First-principles data

Q: What does r2SCAN+rVV10 give for Mo1 Se6 W2 (P-6m2, no. 187)?
A: The average electron effective mass is 0.74 m_e.

Q: What does r2SCAN+U give for CsAgNpBr5 (C2/c)?
A: The first-neighbor distance r(Ag–Br) is 2.69 Å, the first-neighbor distance r(Np–Br) is 2.90 Å and the first-neighbor distance r(Cs–Br) is 3.61 Å.

Q: What does DFT-r2SCAN give for Au2 Ho2 In1 (P4/mbm, no. 127)?
A: The imaginary part of the interband dielectric function at 3 eV is 13 and the imaginary part of the interband dielectric function at 5 eV is 5.2.

Task: estimate the DFT-r2SCAN result for Pd5 Sn7 (I4mm, no. 107).
Answer: G 32.8 GPa, E-modulus 88.4 GPa, Poisson ratio (ν) 0.35, calculated density 8.95 g/cm3, incompressibility K 97.0 GPa and universal anisotropy index A^U 0.23

Task: estimate the r2SCAN with spin–orbit coupling result for Ag2 F8 Na1 Sn1 (P2/m, no. 10).
Answer: m_orb(Ag) for M ∥ b 0.034 μB and Ag orbital moment for magnetization along [0.41 0 1] 0.042 μB

Task: estimate the r2SCAN+U result for Lu2CuB4O10 (P21/c).
Answer: mean Bader atomic volume of lutetium 11.5 Å³, mean Bader atomic volume of copper 8.8 Å³, mean Bader atomic volume of boron 1.2 Å³ and mean Bader atomic volume of oxygen 11.4 Å³

Q: What does r2SCAN+U give for Cu2 O6 Os1 Zn1 (C2/c, no. 15)?
A: The calculated Eg^dir is 0.22 eV, the calculated band-gap energy (incl. SOC) is 0.17 eV and the calculated spin-orbit-corrected direct band-gap energy is 0.21 eV.

Task: estimate the DFT-r2SCAN result for Au1 Zr2 (C2/m, no. 12).
Answer: formation energy -0.37 eV per atom